Computed values

## bare Ta(110) surface, surface Ta atom (bonded to 10 Ta, and to Si of the adsorbate; 0.1 Å above the adsorbate-free surface's top heavy atom) beside reacted SiCl4 (split into ClSi (on Ta) and 3 × Cl (on Ta)), coverage 0.81 per nm²
r2SCAN on r2SCAN+rVV10 geometries results
remark: other products may be lower
Bader charge of Ta (ground state): 0.13 e
Bader charge of Ta (with the core hole, counting its charge): -0.61 e